First-principles data

## Ru$_3$AgCu$_2$ (space group P4/mmm, No. 123)
DFT-LDA results
remark: doubtful: it includes the strain energy of another functional's geometry
formation energy from the elements: 0.54 eV/atom